Computed values

When a Sc₂AgSi₂(301) slab [P4/mbm] is calculated with r2SCAN+rVV10, the surface energy σ is 1.64 J m-2.
When the (20-1) surface of PbLa2Te4 [C2/m] is calculated with r2SCAN+rVV10, the surface energy σ is 0.39 J m-2.
We ran r2SCAN+rVV10 on an Ac₃AlS₆(021) slab [Cmc2₁] and found that its surface energy σ is 0.74 J m-2.
We ran DFT (r2SCAN) on a Sr₂Ag₁₂Al₅(123̄2) slab [R3̄m] and found that its surface energy σ is 1.00 J m-2.